{"compound": "amorphous indium zinc oxide with an atomic In:Zn ratio of 1:2", "system": "Zn atom (bonded to 4 O; 2.54 Å from the defect) at an O vacancy (charge 0; the missing O was bonded to 2 In and 3 Zn; nearest metals Zn at 2.0 Å, In at 2.0 Å, Zn at 2.1 Å, In at 2.2 Å and Zn at 2.5 Å)", "method": "LAK on r2SCAN geometries", "remark": "such values missed their lab check; a learned potential made the glass; it may ionize in a larger cell", "QCC C_Q for Zn-67 [MHz]": 14.5}
{"compound": "indium gallium zinc oxide (InGaZnO₄)", "space_group": "P2/m", "system": "In vacancy complexed with a W-for-In substitution (VIn–WIn), Ga and Zn ordered in rows, charge +1, spin 1/2, on the In site with 6 O at a mean 2.19 Å and the In site with 6 O at a mean 2.19 Å, about C1 symmetry, nucleus: Zn with 5 O at 1.97 to 2.20 Å, 2.02 Å from the atom with the most spin", "method": "PBEsol on HSE06 geometries", "⁶⁷Zn quadrupolar coupling constant C_Q [MHz]": -12.0, "atomic spin population (Voronoi partitioning) [electrons]": 0.045}
{"compound": "P + Kr system (two neutral atoms in free space)", "system": "pair energy minus the sum of the isolated-atom energies, lowest state found", "method": "scalar-relativistic ωB97M-V", "remark": "not checked against measurements", "interaction energy ΔE_int at 0.5 Å [eV]": 1106.3, "interaction energy ΔE_int at 0.6 Å [eV]": 621.8, "interaction energy ΔE_int at 0.7 Å [eV]": 375.9, "interaction energy ΔE_int at 0.8 Å [eV]": 244.3, "interaction energy ΔE_int at 0.9 Å [eV]": 165.8, "interaction energy ΔE_int at 1 Å [eV]": 113.5}
{"compound": "diamond cubic elemental silicon", "space_group": "Fd-3m", "system": "Gd substitutional (GdSi), q = +1, Gd relaxed off-site, no electron–phonon scattering, defect density 1e20 cm⁻³", "method": "r2SCAN + T-matrix and Boltzmann transport", "remark": "this method missed its lab check on dopants that give free carriers", "mean defect-induced phonon scattering rate at 1 THz [ns⁻¹]": 2.8, "mean defect-induced phonon scattering rate at 1.5 THz [ns⁻¹]": 36, "mean defect-induced phonon scattering rate at 2 THz [ns⁻¹]": 260, "mean defect-induced phonon scattering rate at 3 THz [ns⁻¹]": 72, "mean defect-induced phonon scattering rate at 4 THz [ns⁻¹]": 180, "mean defect-induced phonon scattering rate at 6 THz [ns⁻¹]": 160}
{"compound": "AlN(0001) fully covered by NH₂ and NH₃ in a 3:1 ratio, one per top Al site", "system": "reaction N-H* + MoO2(acac)2 → N-MoO(OH)(acac)2* (MoO2(acac)2 = bis(acetylacetonato)dioxomolybdenum), A = 1.00 nm², P = 10 Pa", "method": "transition-state theory on rev-vdW-DF2//r2SCAN+rVV10", "remark": "this method missed its lab check on sticking probabilities; a higher saddle may lie on the way; crowded by its periodic images; other bonds change too; the polar slab has an unscreened field; with estimated vibrations", "Arrhenius activation energy of the reaction from the adsorbed state at 250 °C [eV]": 1.28, "log10 of the forward rate constant from the adsorbed state (s⁻¹) at 250 °C": -1.3, "lg(k_rev/s⁻¹), T = 250 °C": 5.1, "log10(r_fwd / s⁻¹) per site at 250 °C, reverse reaction neglected": -8.6}
{"compound": "Si–Si cleavage step in silicon wet etching by aqueous OH⁻ with N(CH₃)₄⁺ (cluster model SiH(SiH₃)₂-SiH₃)", "system": "with 3 extra water molecules treated explicitly, 1 mol L⁻¹ preassembled etchant, via an associative pathway", "method": "r2SCAN-D4/SMD//B3LYP-D4", "remark": "this method missed its lab check", "overall free-energy barrier ΔG‡ (25 °C, largest climb from the reactants or any earlier minimum) [kJ/mol]": 61.6, "per-bond log10 TST rate (rate in s⁻¹) for 1 M preassociated etchant at T = 25 °C": 2.0}
{"compound": "unmodified molybdenum (110)", "system": "ordered monolayer of the sulfonic acid C18H38O3S (R-SO3H → RSO3* + ½ H2, R = octadecyl), coverage 4.77 molecules nm⁻², 1 per surface cell", "method": "optB88-vdW on rev-vdW-DF2 geometries", "remark": "not checked against measurements", "monolayer formation energy per molecule from the uncoated substrate and the vapor (negative values favorable) [eV]": -4.70}
{"compound": "rhodium monosilicide (RhSi)", "space_group": "Pnma", "system": "V_Si–N complex, N coordinated by 2 Si and 3 Rh, vacancy formation energy included, N from NH₃ releasing H₂, removed Si referenced to elemental Si", "method": "RPBE on rescaled r2SCAN geometries", "remark": "not checked against measurements", "solution energy without ZPE correction [eV]": 5.01, "heat of solution with the ZPE correction calculated in r2SCAN [eV]": 4.58}
{"compound": "monoclinic ZrO2(010) between TiN(001) electrodes with 5.5 more O per nm²", "system": "Ti atom (bonded to 1 O at 1.93 Å and 5 N at 2.06 to 2.24 Å; in the electrode's outer plane) in a stack", "method": "LAK ΔSCF on r2SCAN geometries", "remark": "atoms' shifts narrowly missed their lab check; one small model of the interface", "BE(Ti 2p3/2) from the Fermi level after calibration against a single measured line [eV]": 455.85, "ΔE_B(Ti 2p) relative to the mean line inside the electrode [eV]": 0.93}
{"compound": "ZnTe", "space_group": "F-43m", "system": "O on Te's site at the intrinsic stacking fault on (111), charge 0", "method": "r2SCAN", "QTAIM charge of O in the site adjacent to the fault plane [e]": -1.25, "nearest-neighbor distance of O on the site nearest the fault plane [Å]": 1.946, "oxygen Bader net charge away from the fault (bulk-like site) [e]": -1.25, "shortest bond length of O in the bulk-like region away from the fault [Å]": 1.948, "relaxation volume Ω_rel in the bulk-like region distant from the fault [Å3]": -27.2}
{"compound": "Co(0001) (clean surface)", "system": "C atom (bonded to N and 2 C) of intact adsorbed aniline, coverage = 1.19/nm2", "method": "PBEsol ΔSCF on r2SCAN+rVV10 geometries", "remark": "not checked against measurements", "core-level C 1s binding-energy shift (relative to C bonded to N and 2 C in gaseous aniline, after adding the adsorbate-free surface's work function) [eV]": -0.39}
{"compound": "single Hf atom on freestanding 1H-WSe₂ monolayer with an Se divacancy formed by removing the top and bottom Se atoms of one column", "method": "HSE06+rVV10 on r2SCAN+rVV10 geometries", "remark": "not checked against measurements; leaving the opening costs more", "penetration barrier through the sheet from the landing site [eV]": 3.15}
{"compound": "CaRhIn₄", "space_group": "Pmma", "system": "r²SCAN geometry, b < c < a setting", "method": "r2SCAN with spin–orbit coupling + Boltzmann transport with a constant mean free path", "remark": "not checked against measurements", "three-axis-averaged transverse orbital Δρ/ρ(0) at Bℓ = 100 T nm (ℓ the mean free path) [%]": 2.1, "three-axis-averaged transverse orbital Δρ/ρ(0) at Bℓ = 1000 T nm (ℓ the mean free path) [%]": 50, "orbital contribution to the longitudinal magnetoresistance at Bλ = 100 T nm, averaged over x, y and z [%]": 0.47, "orbital contribution to the longitudinal magnetoresistance at Bλ = 1000 T nm, averaged over x, y and z [%]": 9.2}
{"compound": "methyl-functionalized amorphous SiO₂ (model of SiOCH) with 2.8 Si-CH₃/nm² and 1.4 OH/nm²", "system": "reaction O-H* + AlH3(NMe3) → O-AlH2(NMe3)* + H2 (AlH3(NMe3) = trihydrido(trimethylamine)aluminium), surface cell area 1.45 nm²", "method": "r2SCAN+rVV10", "remark": "one patch of a glass that a learned potential made; the slab may have a lower form", "product-state length of the newly formed Al–O bond [Å]": 1.74}
{"compound": "copper (Cu)", "space_group": "Fm-3m", "system": "decohesion at a (111) layer of indium atoms substituting for copper, In areal density 4.52 nm⁻², i.e. 1 per 4 in-plane primitive cells, uncharged cell, interlayer spacing 2.06 Å at the cut", "method": "r2SCAN", "unrelaxed cleavage energy at full separation [J/m²]": 2.498}
{"compound": "α-quartz germanium(IV) oxide", "system": "H at an interstitial site complexed with an O vacancy (Hᵢ–V_O), charge 0, spin 1/2, about C1 symmetry, nucleus: O with 2 Ge at 1.73 to 1.79 Å, 1.79 Å from the atom with the most spin", "method": "HSE06", "remark": "this charge is never the stable one", "PAW-sphere p spin population of the atom [electrons]": 0.060}
{"compound": "AlH₃* → AlH₂* + H* on Rh(111)", "method": "rev-vdW-DF2", "remark": "this method puts whole depositions too far uphill; a bond is so stretched that an adsorbate may be little more than its pieces", "reaction energy with each species adsorbed separately [eV]": -0.07}
{"compound": "perovskite BaTiO3", "system": "(110) film clamped to the lattice of SrRuO3, space group Amm2, pseudocubic axes a ≤ b, single domain at 0 K and fixed strain", "method": "LDA", "remark": "the same calculation in r2SCAN+rVV10 missed its lab check; the field probably drives it into or near another form; the cell is polar, so this may be a frozen ferroelectric's response; r2SCAN+rVV10 missed a lab check of how strain shifts anatase's soft mode", "P_ind normal to the film (E = 1 MV/cm, softer sense) [μC/cm2]": 8.70, "energy-storage density W at 1 MV/cm normal to the film in the softer sense [J/cm³]": 5.14}
{"compound": "incoming H atom adsorbed on Ru(0001) with 6.9 Cl per nm² already on the surface", "system": "supercell area of 1.02 nm²", "method": "r2SCAN+rVV10//rev-vdW-DF2", "remark": "the same calculation in rev-vdW-DF2 missed its lab check on clean surfaces", "formation energy w.r.t. H₂ gas [eV]": -0.39, "change in E_ads with respect to the pristine surface (positive = less strongly bound) [eV]": 0.33}
{"compound": "aqueous [Ru(NH3)6]³⁺", "system": "octahedral, doublet", "method": "B3LYP-D4/C-PCM with 12 explicit outer waters", "mean Ru–N(ammine) distance [Å]": 2.117, "count of donated hydrogen bonds to outer-sphere water": 11, "number of H-bonds accepted from outer-shell waters": 0.00}
{"compound": "parallel bilayer of BN midway between Ab Bc and Ab Ca stacking", "system": "ε_xx = ε_yy = +4%, atomic planes listed from the bottom, A/B/C for anions and a/b/c for cations", "method": "rev-vdW-DF2", "remark": "not checked against measurements; sensitive to the choice of valence shells", "energy relative to Ab Bc stacking [meV per unit cell]": 4.99, "d_int (distance between the layers' facing atomic planes) [Å]": 3.330}
{"compound": "amorphous In-Ga-Zn-O (In:Ga:Zn = 4:1:1)", "system": "O atom (bonded to 2 In and 1 Ga; to 3 In and 1 Ga without the defect; 2.64 Å from the defect) at interstitial H (charge -1; as H on metal; nearest metals In at 1.9 Å, In at 2.0 Å, Ga at 2.8 Å, In at 3.0 Å and In at 3.1 Å)", "method": "r2SCAN", "remark": "not checked against measurements; a learned potential made the glass; usually not the lowest form at this charge; without the cell's charged background, about 0.2 eV higher per unit of positive charge; with the core hole its sign may differ", "initial-state O 1s core-level binding energy shift relative to the O average in the defect-free film [eV]": -0.09, "change in the atom's initial-state O 1s binding energy on introducing the defect [eV]": -0.40}
{"compound": "one Cl atom replacing one O atom in amorphous In-Ga-Zn oxide (In:Ga:Zn atomic ratio 4:2:3)", "system": "O site, pre-defect bonds to In of 2.10/2.11/2.18 Å, E_F = E_C, vs. ½Cl₂ and ½O₂", "method": "HSE06", "remark": "a learned potential made the glass; not checked against measurements; one site in one model; may include the glass's own relaxation", "charged-state formation energy (q = +1) [eV]": 0.88}
{"compound": "(110) surface of GaAs with one OH group bound to each outermost gallium atom and one hydrogen atom to each outermost arsenic atom", "system": "surface O atom (bonded to Ga, and to Mo of the adsorbate; 0.1 Å below the adsorbate-free surface's top heavy atom) beside the adsorbed product of the step O-H* + MoO2Cl2 → O-MoO2Cl* + HCl, coverage = 0.74/nm2", "method": "r2SCAN ΔSCF on r2SCAN+rVV10 geometries", "remark": "its lab check passed, but had no case like this; the surface is metastable, as it has a lower form; the product may have lower forms", "O 1s binding energy (referenced to the vacuum level of the adsorbate-free surface, calibrated to one measured line) [eV]": 536.05}
{"compound": "GaF₃ + TiCl₄ → GaClF₂ + TiCl₃F (gas-phase ligand exchange)", "method": "collision theory for hard spheres 5 Å across", "remark": "not checked against measurements; no saddle was found, and the real rate may be far lower", "common logarithm of an upper bound on the second-order rate coefficient in cm³ molecule⁻¹ s⁻¹ at 100 °C in the infinite-pressure limit": -9.6, "common logarithm of an upper bound on the second-order rate coefficient in cm³ molecule⁻¹ s⁻¹ at 200 °C in the infinite-pressure limit": -9.5, "common logarithm of an upper bound on the second-order rate coefficient in cm³ molecule⁻¹ s⁻¹ at 300 °C in the infinite-pressure limit": -9.5, "common logarithm of an upper bound on the second-order rate coefficient in cm³ molecule⁻¹ s⁻¹ at 400 °C in the infinite-pressure limit": -9.5}
{"compound": "amorphous In-Ga oxide (In:Ga = 3:1)", "system": "O atom (of a hydroxyl; neighbours In at 2.15 Å (which has 6 O), In at 2.19 Å (5 O); H at 0.972 Å; 0.97 Å from the defect) at interstitial H (charge -1; as a hydroxyl; nearest metals In at 2.6 Å, In at 2.6 Å, In at 3.2 Å, Ga at 3.2 Å and In at 3.3 Å)", "method": "r2SCAN", "remark": "such values missed their lab check; a learned potential made the glass; it may ionize in a larger cell; metals trap two of the electrons, and in HSE06 such forms are almost never as stable as charge +1", "NQCC C_Q for ¹⁷O [MHz]": -6.83, "quadrupole asymmetry parameter η": 0.47}
{"compound": "baddeleyite-type hafnium(IV) oxide", "system": "Na-for-Hf substitution (NaHf), total magnetic moment 3 μB for q = +2 and 2 μB for q = +1", "method": "r2SCAN", "remark": "the spin is unsure; the same atoms are lower as another defect; one charge would lose its carrier to a band; the host also self-traps holes; such energies were too low in their lab check", "vertical optical transition energy for hole ionization at q = +2 [eV]": 0.72}
{"compound": "amorphous Al2O3 with 7.2 OH per nm²", "system": "reaction OH* + Hthd → thd* + H2O (Hthd = 2,2,6,6-tetramethyl-3,5-heptanedione (enol)), 2.22 nm² cell", "method": "r2SCAN+rVV10", "remark": "not checked against measurements; one patch of a glass that a learned potential made; the slab has a lower form", "energy change of reaction from isolated reactants to adsorbed products [eV]": -1.33, "overall reaction energy, separated reactants to separated products [eV]": -0.52, "desorption energy E_des of the gas-phase product [eV]": 0.81}
{"compound": "gaseous Nb(NEt2)3", "system": "name: tris(diethylamido)niobium", "method": "binary-encounter-Bethe (BEB) theory on Hartree-Fock orbitals with an ωB97M-V threshold", "remark": "not checked against measurements; Hartree-Fock's electronic state may differ from DFT's", "total electron-impact ionization cross section at the peak [Å²]": 44.1, "electron ionization (EI) cross-section peak energy [eV]": 75}
{"compound": "the 180° domain wall on (11-20) in wurtzite GaN", "system": "the armchair inversion boundary, at +3% biaxial strain across the polar axis", "method": "r2SCAN+rVV10", "Ga mean bond length (domain interior) [Å]": 1.974, "avg. Ga bond length, DW region [Å]": 1.971, "mean gallium bond length at the transition state of the moving domain wall [Å]": 1.985}
{"compound": "CH₂ adsorbed on F-precovered Ir(111) with 13.6 F atoms per nm²", "system": "supercell area of 1.03 nm²", "method": "rev-vdW-DF2", "net charge of the adsorbed species by Bader analysis [e]": 0.32, "ΔΦ_ads [eV]": -0.50, "highest adsorbate normal-mode frequency (harmonic approximation) [1/cm]": 3073}
{"compound": "one H2 molecule on free-standing pristine monolayer 1H-TaS2", "method": "optB86b-vdW on rev-vdW-DF2 geometries", "remark": "r2SCAN+rVV10 missed its lab check on the few such cases measured; one such state, which may not be the lowest", "energy relative to the free gas (dissociated and chemisorbed) [eV]": -0.98}